gas-phase abstraction from NbF5 by atomic hydrogen to form NbF4 and HF by PW6B95-D3(BJ)//ωB97X-D3(BJ) (remark: the same calculation in ωB97M-V missed its lab check on transition metals' reaction enthalpies) → ΔH_r(T = 298 K) -52.2 kJ mol⁻¹
gaseous ZnEt2(SMe2), name: (dimethyl sulfide)diethylzinc by B2GP-PLYP-D3(BJ)//ωB97X-D3(BJ) (remark: not checked against measurements; more diffuse functions might bind the anion more; the ion is at best metastable) → anion VDE (anion is a weakly bound complex of fragments) 0.14 eV
In-Zn-O in the amorphous phase (In:Zn at. ratio 1:1), In atom (bonded to 6 O; 3.96 Å from the defect) at an O vacancy (charge 0; the missing O was bonded to 2 In and 1 Zn; nearest metals In at 1.7 Å, Zn at 2.0 Å, In at 2.2 Å, In at 3.1 Å and Zn at 3.8 Å) by r²SCAN (remark: not checked against measurements; a learned potential made the glass; with the core hole its sign may differ) → initial-state contribution to the In 1s binding energy shift from the average over In atoms in the defect-free film -0.21 eV, initial-state chemical shift of the In 1s XPS binding energy from the same atom's defect-free value 0.12 eV
CH3C(CH3)NCHC(a) → CH3C(CH2)NCHC(a) + H(a) on the Si-terminated (111) face of CoSi2 by RPBE//rev-vdW-DF2 → transition-state energy relative to the adsorbed reactant 0.94 eV
Si(111), with one H on each top Si atom, etch step (*Si)3SiH + I(g) → (*Si)3Si• + HI(g) (I• taking H), 1.15 nm² cell by rev-vdW-DF2//r²SCAN+rVV10 (remark: r2SCAN+rVV10 missed its lab check on barriers; semilocal DFT tends to lower or remove radicals' barriers; the product is barely a minimum; the saddle may be that of another motion) → reverse activation energy relative to the adsorbed products 0.03 eV
amorphous SiO2 with 4.1 OH/nm², HfI4 adsorbed on a full inhibitor layer of acetic acid (bound by AcOH + OH* → C2H3O2* + H2O; 3.4 per nm²), less one molecule per cell,, 1.45 nm² supercell by optB88-vdW//r²SCAN+rVV10 (remark: not checked against measurements; one patch of a glass that a learned potential made; the slab has a lower form) → adsorption energy of the intact molecule, negative when bound -1.37 eV
Mo2N(001) slab (β phase, Mo/N termination) with MoO(HCl)NCl2 adsorbed by rev-vdW-DF2 (remark: some starts fell apart, so it may be short-lived) → minimum Mo(ads)-Mo(surf) bond distance 2.69 Å, closest Cl(ads)–Mo(surf) contact 2.45 Å, closest N(ads)–Mo(surf) contact 1.97 Å, closest O(ads)–Mo(surf) contact 1.94 Å, length of the longest Mo-Cl bond within the adsorbed species 2.87 Å, d_Cl–H of the adsorbed species 1.31 Å
Cu(100) with 1.0 F/nm² on the terrace, etch step *CuF + *F → CuF2(g) (the Cu is an adatom, and takes F from the terrace), 1.01 nm² surface cell by RPBE//r²SCAN+rVV10 (remark: not checked against measurements) → reaction energy to the adsorbed products, before desorption -0.26 eV
AlN, Cr at the Al position (CrAl), lowest-energy structure taken separately for each charge by HSE06 (remark: not checked against measurements) → lowest principal elastic dipole moment at charge +1 and E_F = E_v (positive sign: defect expands the lattice) -2.0 eV, P_2 (principal elastic dipole components ordered P_1 ≤ P_2 ≤ P_3, positive = expansive), q = +1, E_F = E_VBM -2.0 eV, P_1 in the +1 charge state for E_F = E_v (elastic dipole principal values ordered P_1 ≥ P_2 ≥ P_3, positive for dilatation of the crystal) 5.6 eV
amorphous In-Ga-Zn-O (In:Ga:Zn = 5:1:3), O atom (bonded to 2 In and 1 Ga at 1.83 to 2.21 Å), quenched structure 3, no defects by r²SCAN with semicore states (remark: such values missed their lab check; a learned potential made the glass) → ¹⁷O quadrupole coupling C_Q (eQV_zz/h) 2.56 MHz
gaseous GaMe(NHMe), name: methyl(methylamido)gallium by r²SCAN-D4//ωB97X-D3(BJ) (remark: not checked against measurements) → vertical ionization potential 7.43 eV, adiabatic IE 6.27 eV, E(neutral) − E(anion) with both at the neutral equilibrium geometry 0.64 eV, adiabatic EA 1.13 eV, vertical detachment energy of the anion 1.40 eV
copper–ruthenium neutral-atom pair in isolation, lowest-energy electronic state found by scalar-relativistic r²SCAN → excitation energy from the lowest to the next electron configuration found at 2 Å 0.09 eV, excitation energy from the lowest to the next electron configuration found at 2.2 Å 0.08 eV
the reaction RuO(PhEt)* → RuO* + PhEt* on Ru(0001), PhEt: ethylbenzene by harmonic transition-state theory on r²SCAN+rVV10//rev-vdW-DF2 (remark: the same calculation in rev-vdW-DF2 missed its lab check on barriers; DFT didn't follow the whole path; an earlier saddle may be higher) → log10 of the forward rate constant in s⁻¹ at 200 °C 6.1, log10 of the forward rate constant in s⁻¹ at 300 °C 7.3, log10 of the forward rate constant in s⁻¹ at 400 °C 8.1, log10 of the reverse reaction rate per site in s⁻¹ at unit coverages and 300 °C 2.1
interstitial C at the coincidence interface of B20 CoSi(001) with bcc Ta(110), one impurity atom per 1.15 nm², near-coincidence match of 6:15 surface cells, in-plane rotation 1°, misfit accommodated by straining the tantalum 2.7% and -3.2% by r²SCAN (remark: this method missed its lab check; an idealized interface, with no sites tried inside the Ta; the host has moments that may be an artifact; the interface was relaxed in a higher electronic state; the conductor would break within itself first) → Rice-Wang strengthening energy per solute atom (positive = strengthening, negative = embrittling), solute remaining on the Ta surface -0.79 eV, change in the Griffith work of interfacial separation due to the solute (solute on the Ta fracture surface) -0.11 J/m²
In-Ga-O in the amorphous phase (In:Ga at. ratio 1:5), O atom (bonded to 2 In and 2 Ga; 3.28 Å from the defect) at an O vacancy holding one H (charge +1; as H on metal; the missing O was bonded to 1 In and 3 Ga; nearest metals Ga at 2.0 Å, In at 2.3 Å, Ga at 2.4 Å, Ga at 2.9 Å and In at 3.6 Å) by r²SCAN (remark: not checked against measurements; a learned potential made the glass; without the cell's charged background, about 0.2 eV higher per unit of positive charge; with the core hole its sign may differ) → initial-state contribution to the O 1s binding energy shift from the average over O atoms in the defect-free film 0.33 eV, initial-state chemical shift of the O 1s XPS binding energy from the same atom's defect-free value 0.15 eV
reaction Ni(CH2CHCH2)(Cp)* → Ni(CH2CHCH2)* + (Cp)* on Ni/Si-terminated NiSi(111) precovered with 13.0 Si per nm², surface cell area 1.16 nm² by r²SCAN+rVV10//rev-vdW-DF2 (remark: the same calculation in rev-vdW-DF2 missed its lab check on clean surfaces' barriers; DFT didn't follow the whole path) → transition-state energy relative to the adsorbed reactant 0.93 eV, reverse activation barrier from the separately adsorbed products 3.13 eV, TS energy vs. gas-phase reactant 0.33 eV
rutile phase of TiO2, (101) film at 25% of the full misfit strain on IrO2, space group P21/c by PBEsol (remark: not checked against measurements; its symmetry isn't settled; a negative frequency is imaginary) → wavenumber of the lowest-lying optic mode at the Brillouin-zone centre (24-atom cell, no LO–TO splitting) -14 cm⁻¹, ω_max(Γ) (optical modes, 24-atom cell, no LO-TO splitting) 798 cm⁻¹
amorphous Si3N4 with NH2 and NH surface densities of 4.3 and 4.3 nm⁻², respectively, Xe atom (no bond to the surface) of reacted XeF2 (split into Xe (with no bond to the surface) and 2 × F (on Si)), coverage 0.86 × 10¹⁴ cm⁻² by HSE06 ΔSCF on r²SCAN+rVV10 geometries (remark: not checked against measurements; one small patch, and a learned potential made the glass; the surface is metastable, as it has a lower form; other products may be lower) → Xe 3d5/2 BE shift from Xe with 2 bonded F neighbors in XeF2 vapor -4.75 eV
fluorinated rutile SnO2(110) with terminal and bridging F coverages of 4.7 and 4.7 nm⁻², surface F atom (bonded to Sn; level with the surface's top heavy atom; one of 6 alike) by r²SCAN ΔSCF on r²SCAN+rVV10 geometries (remark: its lab check passed, but had no case like this) → fluorine 1s ionisation energy referred to the vacuum level and calibrated against one measured line 691.03 eV
aqueous [Ni(C2HO4)(H2O)5]⁺, octahedral, triplet, ligand bound by 1 carboxyl O, protonated at carboxyl O; ligand, in any protonation state: oxalate by B3LYP-D4/C-PCM with no outer waters → bond length r(Ni–O) to the ligand's carboxyl group 2.055 Å, shortest Ni–O(water) distance 2.077 Å, length of the longest nickel–water bond 2.097 Å
chlorinated α-Al2O3(0001), with 5.1 terminal Cl and 5.1 bridging OH per nm², band of the O-H stretch of OH bonded to three Al (7 modes per cell), cell area 1.4 nm² by r²SCAN+rVV10 (remark: not checked against measurements) → infrared intensity per cell for polarization perpendicular to the surface 160 km/mol
gas-phase reaction AsH2(NMe2) → AsH + HNMe2 by CCSD(T)//PBE0-D3(BJ) (remark: not checked against measurements; the products need a change of spin) → one-step activation enthalpy at 298 K 171.6 kJ mol⁻¹
gaseous (SiH3)2O, name: disiloxane by ωB97M-V//ωB97X-D3(BJ) (remark: not checked against measurements) → vertical ionization potential 11.13 eV, adiabatic IE 10.62 eV
amorphous In-Ga-Zn oxide (In:Ga:Zn = 3:1:1), O atom (of a hydroxyl; neighbours In at 2.27 Å (which has 6 O), In at 2.28 Å (6 O), In at 2.62 Å (6 O); H at 0.972 Å; 0.97 Å from the defect) at interstitial H (charge +1; as a hydroxyl; nearest metals In at 2.6 Å, In at 2.6 Å, In at 3.0 Å, Ga at 3.2 Å and In at 3.8 Å) by r²SCAN ΔSCF (remark: a learned potential made the glass; without the cell's charged background, about 0.2 eV higher per unit of positive charge) → ΔE_B(O 1s) with respect to the pristine-film O average 1.74 eV